| crystal | symmetry | system | theory | remark | result | measured |
|---|---|---|---|---|---|---|
| Be2GeO4 | R-3 | temperature: 300 | DFT-r2SCAN | - | lattice thermal conductivity in its best direction at 300 K by the Boltzmann equation in r2SCAN 41.08 W/(m K); mean lattice thermal conductivity with one isotope of each element at 300 K by the Boltzmann equation in r2SCAN 33.11 W/(m K); share of the heat-carrying phonons' scattering that is by four-phonon collisions at 300 K by the Boltzmann equation in r2SCAN 2.5 %; free path beyond which half of the heat is carried at 300 K by the Boltzmann equation in r2SCAN 235.9 nm; lattice thermal conductivity along a at 300 K by the Boltzmann equation in r2SCAN 26.68 W/(m K); lattice thermal conductivity along b at 300 K by the Boltzmann equation in r2SCAN 26.68 W/(m K) | - |
| HfMgCu₂O₄ | P2/m | - | DFT-r2SCAN | - | bulk modulus 138 GPa | - |
| cubic cadmium(II) sulfide | F4̄3m | temperature: 300 | Boltzmann equation in r2SCAN+rVV10 | - | mean lattice thermal conductivity at 300 K by the Boltzmann equation in r2SCAN 12.83 W/(m K); lattice thermal conductivity in its worst direction at 300 K by the Boltzmann equation in r2SCAN 12.83 W/(m K); ratio of the best direction's lattice thermal conductivity to the worst's at 300 K by the Boltzmann equation in r2SCAN 1.00; mean width of the phonons, as a share of their frequency, in r2SCAN with dispersion forces at 300 K 0.9 %; share of the lattice thermal conductivity that is tunnelling between modes at 300 K by the Boltzmann equation in r2SCAN 0.59 % | CdS (hexagonal, P63mc): thermal conductivity = 15.9 W/(m K) (single crystal, 298 K) |
| CdPbTe₂ | P4̄2₁m | - | r2SCAN+rVV10 | - | volume 33.5 Å³ per atom | - |
| TiUCrO₆ | P312 | wavelength: 193 | HSE06 with independent particles, at long wavelengths | - | long-wave refractive index by independent particles on HSE06's bands 2.23; long-wave birefringence by independent particles on HSE06's bands 0.014 | - |
| LiPd2Ga | P4/mmm | (112) surface | DFT-r2SCAN | - | work function 3.96 eV | - |
| LiCaMgPTe | P3m1 | - | DFT-r2SCAN | - | volume 23.6 Å³ per atom | - |
| VMnO₃ | Cc | - | r2SCAN+U | - | lowest optical vibration at Γ 151 cm⁻¹ | - |
| Pt₂NaS₃ | P6₃mc | - | Meep, on r2SCAN with the gap of HSE06 | - | wire-grid extinction ratio at 193 nm 48.1 dB; wire-grid transmittance at 193 nm 28 % | - |
| Pt₇NiSi₄ | P4̄3m | - | a learned potential, harmonic, on a structure that the potential relaxed and DFT didn't | - | lowest optical phonon at Γ (negative if imaginary) by a learned potential 92 cm⁻¹; highest phonon at Γ without the LO shift by a learned potential 428 cm⁻¹; lowest phonon among the waves that double the cell (negative if imaginary) by a learned potential 58 cm⁻¹; most imaginary phonon (negative, or 0 if there is none) by a learned potential 0 cm⁻¹; top of the phonon spectrum by a learned potential 428 cm⁻¹; mean phonon frequency by a learned potential 204 cm⁻¹ | - |
| Al₁₅Mg₅O₃ | P4/mmm | - | DFT-r2SCAN | - | density 2.77 g/cm³; cohesive energy 3.78 eV/atom; states at Fermi level 0.309 per eV per atom | - |
| Zn₄RuPr₂ | P4/nmm | - | DFT-r2SCAN | - | volume 19.5 Å³ per atom | - |
| VHfO₃ | Pna2₁ | - | r2SCAN+U | - | calculated band gap 2.42 eV | - |
| CdCu₂SiTe₂S₂ | C2 | - | r2SCAN's bands fitted to HSE06's (with spin-orbit coupling) | - | band gap of the bands used, in HSE06 with spin-orbit coupling 1.55 eV | - |
| W₂TaNaSi₆N₁₂ | P6̄2m | - | DFT-r2SCAN | - | bulk modulus 119 GPa | - |
| cadmium aluminate | R3̄ | - | DFT-r2SCAN | - | volume 13.4 Å³ per atom | - |
| ZnY₂O₂ | I4/mmm | - | DFT-r2SCAN | - | contrast of the reflectance between polarisations at 633 nm 40 points; mean ε2 of the transitions between bands from 800 to 2500 nm 4.3; mean absorption of a small sphere in water from 700 to 1350 nm 10.6 μm² per μm³; mean absorption of a small sphere in water from 400 to 700 nm 43.7 μm² per μm³ | - |
| rutile titania | P4₂/mnm | temperature: 900, bands: hse06, carriers: holes, doping: 19 | r2SCAN's bands fitted to HSE06's (with spin-orbit coupling) | - | band gap of the bands used, in HSE06 with spin-orbit coupling 3.39 eV | - |
| Bi₂MgCs₄ | I4/mcm | - | DFT-r2SCAN | - | calculated band gap 0.00 eV | - |
| chalcopyrite ZnSiAs2 | I-42d | - | r2SCAN+rVV10 with independent particles and HSE06's gap, where absorption reaches 1 per μm | 0.51 eV above the gap | photon energy at which absorption reaches 1 per μm 2.26 eV | - |
| iron orthoniobate | C2/m | - | HSE06, on the structure from r2SCAN+U | - | electronic permittivity 4.70 | - |
| In₈Te₁₂S₃ | C2/c | - | DFT-HSE06 | - | calculated band gap 1.64 eV | - |
| Tm₃O₄F (111) | C2/c | - | DFT-r2SCAN | 4f levels left out | ionization potential 5.98 eV | - |
| Al₇InN₈ | Cm | - | r2SCANh | - | calculated band gap with spin-orbit coupling 4.54 eV; density 3.95 g/cm³; energy above competing phases 46 meV/atom | - |
| Ca2V2O7 | P41212 | (100) surface | DFT-r2SCAN | - | surface energy 0.71 J/m² | - |
| NaCu2O3 | Pmmn | - | DFT-r2SCAN | - | shear modulus 24 GPa; Young's modulus 62 GPa | - |
| Sn8Ge3Si | P-4 | - | DFT-r2SCAN | - | density 5.23 g/cm³; energy above competing phases 61 meV/atom; cohesive energy 3.47 eV/atom | - |
| CuNb3O8 | P21/c | - | DFT-r2SCAN | - | lattice thermal conductivity along a at 300 K by the Boltzmann equation in r2SCAN 1.90 W/(m K); lattice thermal conductivity along b at 300 K by the Boltzmann equation in r2SCAN 2.55 W/(m K); lattice thermal conductivity along c at 300 K by the Boltzmann equation in r2SCAN 1.68 W/(m K); free path beyond which half of the heat is carried at 300 K by the Boltzmann equation in r2SCAN 16.5 nm; mean lattice thermal conductivity with one isotope of each element at 300 K by the Boltzmann equation in r2SCAN 2.01 W/(m K); share of the heat-carrying phonons' scattering that is by four-phonon collisions at 300 K by the Boltzmann equation in r2SCAN 11.1 % | - |
| RaIn4Se7 | Pc | temperature: 300 | DFT-r2SCAN | - | lattice thermal conductivity in its best direction at 300 K by the Boltzmann equation in r2SCAN 0.32 W/(m K); mean lattice thermal conductivity with one isotope of each element at 300 K by the Boltzmann equation in r2SCAN 0.27 W/(m K); share of the heat-carrying phonons' scattering that is by four-phonon collisions at 300 K by the Boltzmann equation in r2SCAN 20.8 %; free path beyond which half of the heat is carried at 300 K by the Boltzmann equation in r2SCAN 2.5 nm; lattice thermal conductivity along a at 300 K by the Boltzmann equation in r2SCAN 0.32 W/(m K); lattice thermal conductivity along b at 300 K by the Boltzmann equation in r2SCAN 0.22 W/(m K) | - |
| UPbRb₂O₆ | Fm3̄m | - | DFT-HSE06 | - | formation energy -2.12 eV per atom | - |
| SiPF₇ | P2₁3 | - | DFT-r2SCAN | - | volume 15.9 Å³ per atom | - |
| Sr3LaAgMn2O9 | P3 | - | r2SCAN+U | - | density 5.98 g/cm³; energy above competing phases 20 meV/atom | - |